Computed values

substitutional C on an O site with added H near the amorphous SiO₂/amorphous InGaZnO₄ interface, at a depth of 2.2 Å in amorphous InGaZnO₄ from interface 2; HISS (remark: one site in one model; shallow levels aren't counted; the passivant doesn't stay bonded at the defect; includes a wider rearrangement of the stack); stable defect charge at E_F − E_V = 0, with E_V that of a-InGaZnO₄ 7 e; equilibrium charge state at E_F = E_C in a-InGaZnO₄ -1 e